Computed values

Compound	Space group	Case	Method	Remark	Result
Li2Si(01-12)	#166	-	r2SCAN+rVV10	-	work function 2.9 eV
Ti3GaC	#221	-	r2SCAN	-	volume 14 Å³ per atom
BaGaBi2(100)	#139	-	r2SCAN+rVV10	-	surface energy 0.5 J/m²
TcFe4(015)	#69	-	r2SCAN	-	surface energy 2.6 J/m²
Ag2ZnSiTeS3	#8	-	r2SCAN+rVV10	-	computed least direct gap 1.19 eV
CuGa3(NO2)4(NO3)16(20-1)	#5	-	r2SCAN+rVV10	may be polar	surface energy 0.3 J/m²
In3AlP4	#215	interstitial Zn	r2SCAN, against HSE06's band edges	-	defect's donor level, below the conduction-band bottom 0.15 eV; defect's deepest level, from the nearer band edge 0.56 eV
Cu3Au-type Pt3Sn	-	-	r2SCAN+rVV10	-	density 18.14 g/cm³; cohesive energy 5.87 eV/atom; states at Fermi level 0.301 per eV per atom
KAuHg	C2/m	neutral K vacancy	r2SCAN	-	change of the net moment by a vacancy 0.00 μB
In4As3P(331)	#215	-	r2SCAN+rVV10	may be polar	surface energy 0.9 J/m²
potassium tetrasilicate	#2	neutral O-site vacancy	r2SCAN	-	change of the net moment by a vacancy 0.00 μB
HfZr2Al4C6	#166	-	r2SCAN	-	volume 12 Å³ per atom
W3Si4	#139	-	r2SCAN	-	volume 14 Å³ per atom
Ca6RuO8	#225	-	r2SCAN	-	density 3.72 g/cm³; energy above competing phases 10 meV/atom; cohesive energy 5.60 eV/atom
CdBeTe2	Pna21	interstitial B	r2SCAN+rVV10	-	binding energy of one added B atom -4.40 eV; volume that one added B atom takes up 17.6 Å³; change of the cell's net moment with one B atom added 1 μB
Lu3Pd2Ga9	Immm	(001) surface	r2SCAN	-	surface energy 1.1 J/m²
ZrSn2(001)	#70	-	r2SCAN	-	work function 4.0 eV
orthorhombic barium chloride	-	-	r2SCAN	-	shear modulus 13 GPa; Young's modulus 34 GPa
Ti5Si4	P41212	(110) surface	PBEsol	-	work function 4.6 eV
inverse spinel Mn2FeO4	#74	-	r2SCAN	-	volume 11 Å³ per atom
K8LiAg7Bi8Cl40	#5	-	HSEsol	-	formation energy -1.2 eV per atom
Ga5P3Te3	#7	-	r2SCAN+rVV10	-	bulk modulus 59 GPa
Sr2TaVO6	#87	-	r2SCAN	-	largest atomic moment 1.43 μB; magnetisation 0.00 T; lead of parallel spins over the best other order -41 meV per magnetic atom
TaZn2Ga(001)	#123	-	r2SCAN	-	surface energy 1.8 J/m²
NaBa7(O2)8(110)	#107	-	PBEsol	-	surface energy 0.4 J/m²
MgCoNi	#38	-	r2SCAN	-	bulk modulus 128 GPa
MnGa2	P4/mmm	(111) surface	r2SCAN	-	work function 4.5 eV
Sc8RuSi7O28	Cm	-	r2SCAN0	-	computed band gap 4.1 eV
AuBi	#194	-	r2SCAN+rVV10	-	volume 25 Å³ per atom
Ba2W2N5	C2/m	neutral N vacancy, N-rich	r2SCAN	-	formation energy 2.1 eV
AgNiF3	#63	-	r2SCAN	-	bulk modulus 92 GPa
BiCuP2S6	R-3	-	r2SCAN+rVV10	-	formation energy -0.4 eV per atom